Calculated properties

K2NaInI4 (space group P2/m) (-0.75% [010] uniaxial strain) was studied in mBEEF, where its energy relative to the unstrained cell equals 0.126 meV/atom and its uniaxial stress, positive in tension equals -0.098 GPa.

Within WC, MgTlO6Br (space group P312) is found to have a density of states within about 0.2 eV of the Fermi level of 0.487 states/eV per atom.

Within GGA-PBEsol, chalcopyrite BeSnAs2 (space group I-42d) is found to have a volume of 21.9 Å³ per atom.

Within ωB97X, GaAlS3 (space group Cc) is found to have a theoretical band gap of 8.15 eV.